Calculated properties

| Formula | Space group | Case | Method | Remark | Result |
|---|---|---|---|---|---|
| bixbyite diindium trioxide | - | Mg_i | DD-RSH-CAM | - | closest magnesium–oxygen distance, charge state +2 2.10 Å |
| Al7BN8 | Cm | Na on B's site, an ordered alloy | HSE | - | free-to-bound emission linewidth at 300 K (electron capture in charge state -1) 0.62 eV |
| (Al + Ta)-doped rutile TiO2 (8-f.u. cell, Ti sites substituted with 1 Al and 1 Ta) | - | most energetically favorable configuration examined, (001) film with -2% biaxial misfit strain, symmetry Cm, ideal rutile parent-cell axes a ≤ b, constant-strain monodomain response at 0 K | GGA-PBEsol | the same calculation in r2SCAN+rVV10 missed its lab check; the cell is polar, so this may be a frozen ferroelectric's response; undoped rutile TiO2 comes out much too soft | average total (electronic + ionic) dielectric constant 118; static k value in the film thickness direction 102; a-axis static dielectric constant 126; static dielectric constant along b 126; static dielectric constant along c 102 |
| amorphous mixed oxide of indium, gallium and zinc in the atomic proportions 1:3:2 | - | H atom (neighbours Zn at 1.69 Å (which has 3 O), Zn at 2.06 Å (4 O); nearest O at 2.79 and 2.85 Å) at interstitial H (charge -1; as H on metal; nearest metals Zn at 1.7 Å, Zn at 2.1 Å, Ga at 2.5 Å, In at 3.2 Å and Zn at 3.4 Å) | r²SCAN | such values missed their lab check, which had only other elements; a learned potential made the glass; usually not the lowest form at this charge | nuclear quadrupole coupling constant C_Q of ²H 0.048 MHz; electric field gradient asymmetry parameter 0.15 |
| HfZrO4 | Pc | C on O's site, polar orthorhombic phase, Hf and Zr in alternate (001) planes, charge +2, on the O site with 2 Hf at 2.12 to 2.24 Å and 2 Zr at 2.15 to 2.26 Å | r²SCAN | such values missed their lab check, which had only other elements | initial-state chemical shift of the zirconium 3d binding energy for one atom 2.2 Å from the centre of the defect, referenced to the perfect lattice -0.38 eV; initial-state chemical shift of the zirconium 3d binding energy for one atom 2.7 Å from the centre of the defect, referenced to the perfect lattice 0.46 eV; initial-state chemical shift of the zirconium 3d binding energy for one atom 3.5 Å from the centre of the defect, referenced to the perfect lattice 0.47 eV; initial-state chemical shift of the zirconium 3d binding energy for one atom 5.1 Å from the centre of the defect, referenced to the perfect lattice 0.57 eV |
| ZnEt2 adsorbed on bare β-Ga2O3(010) | - | coverage 0.73 per nm², reacted: split into ZnC2H5 (on Ga and O) and C2H5 (on Ga), 1 Zn-C bond opened | r2SCAN+rVV10 | not checked against measurements; the surface is metastable, as it has a lower form; other products may be lower | reaction energy for chemisorption from the gas, with reaction at the surface (negative = exothermic) -3.35 eV |
| neutral Si–N hydrolysis of SiF3-NH2 (Si3N4 cluster model) in water | - | neat H₂O, associative path, 3 added explicit H₂O | PBE0-D3(BJ)/SMD//B3LYP-D4 | this method missed its lab check | Gibbs free energy of the reactant complex relative to the separated reactants at 25 °C 19.5 kJ mol⁻¹; ΔG for forming the first intermediate, an adduct, from the separate reactants at 25 °C 7.8 kJ mol⁻¹; Gibbs free energy of the second intermediate (adduct) relative to the separated reactants at 25 °C 10.8 kJ mol⁻¹; relative Gibbs energy of intermediate 3 (adduct, 25 °C, separated reactants = 0) -46.5 kJ mol⁻¹; Gibbs free energy change at 25 °C on going from the separated reactants to transition state 4 (breaking of the Si-N bond) -6.8 kJ mol⁻¹; ΔG of the product complex vs. separated reactants (25 °C) -78.7 kJ mol⁻¹ |
| decomposition of chemisorbed or physisorbed AlH3 to surface-bound AlH2 and H on Al/Sc-terminated Al3Sc(111) | - | - | optB88-vdW//rev-vdW-DF2 | the same calculation in rev-vdW-DF2 missed its lab check | E_a from the adsorbed reactant 0.01 eV; energy of the activated complex relative to the reactant in the gas phase -1.85 eV |
| amorphous In-Ga oxide (In:Ga = 1:1) | - | H atom (of a hydroxyl; nearest O at 0.980 and 1.80 Å; its O has Ga at 1.89 Å (which has 3 O), In at 2.16 Å (7 O)) at an O vacancy holding two H (charge +2; as one H on metal and a hydroxyl; the missing O was bonded to 1 In and 2 Ga; nearest metals Ga at 1.6 Å, In at 2.1 Å, Ga at 2.7 Å, Ga at 3.0 Å and In at 3.2 Å) | LAK on r2SCAN geometries | such values missed their lab check, which had only other elements; a learned potential made the glass | nuclear quadrupole coupling constant C_Q of ²H 0.248 MHz; electric field gradient asymmetry parameter 0.07 |
| Mg-Ti co-doped wurtzite AlN with 8.33% Mg and 8.33% Ti on the cation sites | - | zero stress, one Al40Mg4Ti4N48 special quasirandom structure (SQS) | r2SCAN+rVV10 | this method missed its lab check | kt² 10.0 % |
| B solute at the fcc Ir Σ3 (112)[1-10] STGB | - | solute concentration per unit boundary area: 1.38 nm⁻² | GGA-PBEsol | the same calculation in r2SCAN missed its lab check | impurity segregation energy at its preferred segregation site, relative to its preferred site in bulk iridium (negative if bound) -1.73 eV |
| wurtzite Al0.67Sc0.33N with Zn on 4.17% of the cation sites and O on 4.17% of the anion sites | - | stress-free, one quasi-random Al30Sc16Zn2N46O2 cell | r²SCAN | the same calculation in HSE06 missed its lab check | calculated band gap E_g (counting any defect levels) 3.43 eV |
| gaseous GaH | - | name: gallium monohydride | ωB97X-D3(BJ) | - | Hirshfeld partial charge on gallium 0.21 e; Hirshfeld partial charge on hydrogen -0.21 e |
| H2/hydroxylated m-HfO2(-111), OH density 2.3 nm⁻² terminal and 2.3 nm⁻² bridging | - | molecular adsorbate, areal density 0.76 nm⁻² | HSE06-D3//r2SCAN+rVV10 | not checked against measurements | adsorption energy, negative when adsorption is favourable -0.20 eV |
| amorphous mixed oxide of indium, gallium and zinc in the atomic proportions 3:1:1 | - | In atom (bonded to 6 O at 2.09 to 2.36 Å), melt-quench model no. 4, without defects | r²SCAN | such values missed their lab check, which had only other elements; a learned potential made the glass | ¹¹⁵In nuclear quadrupole coupling constant (C_Q) -258 MHz; electric field gradient asymmetry parameter 0.81 |
| gas-phase reaction TiEt(OMe)3 → TiEt(OMe)2 + OMe | - | - | PBE0-D3(BJ) | not checked against measurements | bond dissociation enthalpy, ΔH_298 408.9 kJ mol⁻¹; ΔrS(298 K, 1 bar) 177 J/(mol K) |
| rock-salt magnesium monoxide | - | N_O, charge +1, spin 1, about D3d symmetry, nucleus: N with 6 Mg at 2.22 Å, part of the defect and with the most spin | HSE | - | ¹⁴N Fermi contact hyperfine constant 9.46 MHz; b(¹⁴N) in A∥ = a + 2b -18.8 MHz; ¹⁴N nuclear quadrupole coupling constant -7.28 MHz; asymmetry parameter η 0.00; local spin population from Voronoi analysis 1.524 electrons; N_s↑ − N_s↓ in the atom's PAW sphere 0.028 electrons |
| bare Ru(0001) | - | C atom (in C2H5N; bonded to 2 H and N, and to Ru of the surface) of the adsorbed product of the step NMe2* → MeN=CH2* + H* (earlier: NMe2 is adsorbed alone), coverage 0.99 per nm² | r2SCAN ΔSCF on r2SCAN+rVV10 geometries | not checked against measurements; the product may have lower forms | core-level C 1s binding-energy shift (relative to C bonded to 3 H and N in gaseous HNMe2, after adding the adsorbate-free surface's work function) -2.56 eV; initial-state part of the C 1s shift (relative to C bonded to 3 H and N in gaseous HNMe2, after adding the adsorbate-free surface's work function) 1.23 eV; final-state (screening) part of the C 1s shift (relative to C bonded to 3 H and N in gaseous HNMe2, after adding the adsorbate-free surface's work function) -3.79 eV |
| the aqueous equilibrium [Mn(HO2)2(H2O)4] + HO2⁻ ⇌ [Mn(HO2)3(H2O)3]⁻ + H2O | - | ligand, in any protonation state: peroxide | ωB97M-V/SMD//B3LYP-D4 with no outer waters | this method missed its lab check; the method's mean absolute error on like measurements is 8.1 log units | base-10 logarithm of the binding constant K at 25 °C 4.7; standard-state reaction Gibbs free energy (25 °C) -26.7 kJ mol⁻¹ |
| rhombohedral ZnInGaO4 (IGZO) | R3m | P_In | HSE | a further charge may be stable | highest stable charge q 2 e; lowest value of q among the stable charge states 0.00 e |
| gaseous GeF4(OMe2) | - | name: (dimethyl ether)tetrafluorogermanium | ωB97M-V//ωB97X-D3(BJ) | - | weight of Ge-centered 4s orbitals in the fragmented anion's excess-electron orbital 38 %; weight of F-centered 2p orbitals in the fragmented anion's excess-electron orbital 35 %; weight of Ge-centered 4p orbitals in the fragmented anion's excess-electron orbital 20 %; excess-electron orbital weight outside the occupied shells of the isolated atoms (dissociated anion) 5 %; RMS radius of the excess-electron orbital in the fragmented anion 1.7 Å |
| the gas-phase reaction GeH3Et → GeH3 + Et | - | - | a collision-limit estimate on PBE0-D3(BJ) | not checked against measurements | log10 of the upper-bound first-order rate constant (s⁻¹) in the high-pressure limit at 200 °C -14.1; log10 of the upper-bound first-order rate constant (s⁻¹) in the high-pressure limit at 300 °C -8.4; log10 of the upper-bound first-order rate constant (s⁻¹) in the high-pressure limit at 400 °C -4.3 |
| Si-N bond-breaking reaction in wet etching of silicon nitride by aqueous HF plus H3O⁺ (cluster model SiH(OH)2-NHSiH3) | - | 3 additional explicit water molecules, 1 M preassociated etchant, associative pathway | ωB97M-V/SMD//B3LYP-D4 | this method missed its lab check; ωB97M-V's Si-N barriers are far below those from measured etch rates | gas-phase electronic component of the free-energy barrier at 25 °C -94.0 kJ mol⁻¹; continuum solvation contribution to the Gibbs energy of activation at 25 °C 46.5 kJ mol⁻¹; zero-point vibrational energy (ZPVE) contribution to the Gibbs energy of activation at 25 °C 17.0 kJ mol⁻¹; ΔH_therm contribution to ΔG‡(25 °C) -1.5 kJ mol⁻¹; −TΔS contribution to ΔG‡ at 25 °C 56.5 kJ mol⁻¹ |
| gas-phase reaction HfCl3(NHEt) → HfHCl3 + HN=CHMe | - | - | transition-state theory on CCSD(T)//PBE0-D3(BJ) | not checked against measurements; the saddle lies below the separated products | log10[k∞(200 °C)/s⁻¹] -6.4; log10[k∞(300 °C)/s⁻¹] -3.0; log10[k∞(400 °C)/s⁻¹] -0.6 |